Computed values

formula  case  method  remark  principal ¹³C hyperfine coupling constant of smallest magnitude [MHz]  ¹³C hyperfine tensor eigenvalue with the second-largest absolute value [MHz]  principal ¹³C hyperfine coupling constant of largest magnitude [MHz]  core spin-polarisation contribution to the ¹³C Fermi contact term [MHz]
4H-SiC  complex formed by a native C interstitial and vanadium replacing Si, 4H polytype, charge +1, spin 1, on the quasi-cubic site of Si, about C3v symmetry, nucleus: C with 3 Si at 1.85 to 1.86 Å and 1 V at 1.97 Å, 1.97 Å from the atom with the most spin, mean of 3 alike  hybrid DFT (HSE06)  the ground state is unsure  4.57  -6.00  -7.56  -3.17